{"formula": "ScAl2P6", "sg": "P6/mmm", "xc": "GGA-PBEsol", "calculated electronic band gap [eV]": 0.00}
{"formula": "ordered Rb0.5Li0.5HBrCl", "sg": "C2", "xc": "LDA", "effective mass of electrons [m₀]": 0.38}
{"formula": "Pt3Zn4", "sg": "R-3m", "xc": "SevenNet-l3i5 (machine-learned potential)", "formation energy from the elements [eV per atom]": -0.49}
{"formula": "Ba3As2S8", "sg": "P-3m1", "case": "under biaxial strain of -1.5% in the (0001) plane", "xc": "mBJ", "effective mass of electrons [m₀]": 0.44}
{"formula": "CdPb3SSe3", "sg": "Imm2", "case": "Imm2 ordering, 50% unlike pairs", "xc": "HSE06", "median of the energy distribution of optical transitions [eV]": 3.352}
{"formula": "LaMo2Si2C", "sg": "P4/mmm", "xc": "RPA@r²SCAN", "formation energy from the elements [eV per atom]": -0.46}
{"formula": "Ag6BiPS6", "sg": "R3", "xc": "PET-OMAD-S (machine-learned potential)", "shear modulus (VRH average) [GPa]": 7.81, "isotropic Young's modulus in the Voigt–Reuss–Hill (VRH) scheme [GPa]": 21.96, "elastic stiffness constant C11 [GPa]": 56.98, "elastic stiffness constant C12 [GPa]": 39.34, "elastic stiffness constant C13 [GPa]": 26.81, "elastic stiffness constant C33 [GPa]": 53.00}
{"formula": "PdCoNiAuIn6", "sg": "Pm", "xc": "GGA-PBEsol", "average volume per atom [Å3/atom]": 18.9}
{"formula": "RbRuS2", "sg": "C2/c", "case": "P = 3 GPa", "xc": "PET-OMat-S (machine-learned potential)", "average volume per atom [Å3/atom]": 24.6}
{"formula": "Y2TeO6", "sg": "I-42m", "xc": "LDA", "effective mass of electrons [m₀]": 0.60}
{"formula": "VRh6In", "sg": "P4/mmm", "xc": "r²SCAN", "density of states within about 0.2 eV of the Fermi energy [states/eV per atom]": 0.910, "shear modulus (VRH average) [GPa]": 112.0, "isotropic Young's modulus in the Voigt–Reuss–Hill (VRH) scheme [GPa]": 290.5, "elastic stiffness constant C11 [GPa]": 349.1, "elastic stiffness constant C12 [GPa]": 192.2, "elastic stiffness constant C13 [GPa]": 183.3}
{"formula": "Pd2InPb3", "sg": "Fmm2", "xc": "r²SCAN", "Debye temperature from elastic constants [K]": 171.7}
{"formula": "VSe", "sg": "P63/mmc", "case": "under biaxial strain of +1% in the (0001) plane", "xc": "TASK", "remark": "not the ground state", "magnetic moment per atom [μB per atom]": 1.50}
{"formula": "C2H6N4Se2", "sg": "P21/c", "case": "P = 4.5 GPa", "xc": "HSE06+D3", "calculated Eg (direct) [eV]": 1.813}
{"formula": "ordered AlP0.6As0.4", "sg": "C2", "xc": "GGA-PBEsol", "remark": "doubtful", "effective mass of electrons [m₀]": 0.31}
{"formula": "YOI", "sg": "P4/nmm", "case": "keeping the PuOI lattice", "xc": "r²SCAN+D3(BJ)", "calculated electronic band gap [eV]": 3.89}
{"formula": "K2NiCl5", "sg": "I4mm", "case": "on the lattice of Rb2NiCl5", "xc": "mBJ", "highest spin moment of any atom [Bohr magnetons]": 1.181}
{"formula": "Li2BaSiO4", "sg": "I-42m", "case": "under biaxial strain of +2% in the (100) plane", "xc": "r²SCAN+rVV10", "ΔE vs. the undeformed cell [meV/atom]": 3.689, "average in-plane normal stress (+ tensile, − compressive) [GPa]": 2.572}
{"formula": "Fr2AsOF5", "sg": "I4mm", "case": "P = 1.5 GPa", "xc": "r²SCAN+D3(BJ)", "effective mass of electrons [m₀]": 0.68}
{"formula": "WIrO4", "sg": "Cmmm", "xc": "r²SCAN", "density of states within about 0.2 eV of the Fermi energy [states/eV per atom]": 0.234}
{"formula": "MgHfPtZn", "sg": "P-42m", "xc": "PET-OMat-S (machine-learned potential)", "bulk modulus B [GPa]": 119}
{"formula": "Pd3In2Sn3", "sg": "R-3m", "xc": "GGA-PBEsol", "average volume per atom [Å3/atom]": 19.9}
{"formula": "RbYbSe2", "sg": "P63/mmc", "xc": "r²SCAN", "bulk modulus B [GPa]": 41}
{"formula": "In3Te2S2", "sg": "C2/m", "xc": "MACE-MPA-0 (machine-learned potential)", "shear modulus (VRH average) [GPa]": 17.94, "isotropic Young's modulus in the Voigt–Reuss–Hill (VRH) scheme [GPa]": 46.73, "VRH Poisson's ratio": 0.302, "longitudinal wave velocity of the polycrystalline aggregate [km s⁻¹]": 3.334, "aggregate shear-wave velocity VS [km s⁻¹]": 1.775, "Debye temperature from elastic constants [K]": 195.3}
{"formula": "RbLiZnS2", "sg": "I-4m2", "xc": "PET-MAD-S 1.6 (machine-learned potential)", "average volume per atom [Å3/atom]": 21.7}
{"formula": "Co7Ga", "sg": "I4/mmm", "xc": "HSEsol", "calculated electronic band gap [eV]": 0.00}
{"formula": "Ru5Co3PtNi", "sg": "P4mm", "xc": "LDA", "magnetic moment per atom [μB per atom]": 0.21}
{"formula": "ScPt5Sb", "sg": "P4/mmm", "case": "+3.6% uniaxial strain parallel to [100]", "xc": "GGA-PBEsol", "average volume per atom [Å3/atom]": 17.2}
{"formula": "Ti5Se4", "sg": "I4/m", "xc": "PBEsol+DMFT", "maximum PM-phase persistent d-shell moment [Bohr magnetons]": 0.242, "largest instantaneous d-shell magnetic moment [Bohr magnetons]": 1.649, "ratio of the quasiparticle effective mass to the band mass": 1.286}
{"formula": "KScTe2", "sg": "P63/mmc", "xc": "mTASK", "effective mass of electrons [m₀]": 0.70}
{"formula": "CoRuNi2Si4", "sg": "P4mm", "xc": "GGA-PBEsol", "calculated electronic band gap [eV]": 0.00}
{"formula": "Pt7Pd", "sg": "Fm-3m", "case": "at 6 GPa", "xc": "r²SCAN", "density of states within about 0.2 eV of the Fermi energy [states/eV per atom]": 1.764}